Computed values

formula & case & theory & result \\
\hline
Si(100)-(2×1), with one Cl on each dimer atom & reaction Cl* + SiHCl3 → H* + SiCl4, 1.18 nm² cell & r²SCAN+rVV10 & Si–Cl separation at the saddle point for the bond that forms 2.30 angstrom; H–Si separation at the saddle point for the bond that forms 1.66 angstrom; Cl–Si separation at the saddle point for the bond that breaks 2.44 angstrom; Si–H separation at the saddle point for the bond that breaks 1.71 angstrom; lower bound for the imaginary normal-mode frequency of the first-order saddle point 169 1/cm; zero-point energy of the transition state less that of the separated reactants -0.02 eV \\
α-cristobalite SiO$_2$(101) slab terminated with F at an areal density of 4.9 nm⁻² & etch step (*O)3SiF + HCl(g) → (*O)2SiClF + *OH (HCl breaking the Si-O back bond), simulation cell of 1.63 nm² & r²SCAN+rVV10 & Si-Cl distance at the transition state (a bond that the reaction forms) 2.38 Å; O-H distance at the transition state (a bond that the reaction forms) 1.08 Å; chlorine–hydrogen separation in the transition state for the bond that breaks 1.72 angstrom; silicon–oxygen separation in the transition state for the bond that breaks 1.79 angstrom \\